Calculated properties

PBEsol gives monoclinic ordered Sn0.5Ge0.5Te0.125S0.125Se0.75 in Pm, monoclinic (remark: doubtful: the cell and its end members may not have kept one structure) a ΔE_mix vs. R3m Sn2Ge2SSe3 and R3m Sn2Ge2TeSe3 of 7.632 meV/atom.